{"formula": "gaseous WCl5(NEt2)", "case": "name: pentachloro(diethylamido)tungsten", "xc": "ωB97M-V//ωB97X-D3(BJ)", "remark": "not checked against measurements; far from the other functionals", "vertical EA [eV]": 3.69, "adiabatic EA [eV]": 3.92, "VDE of the anion [eV]": 4.06}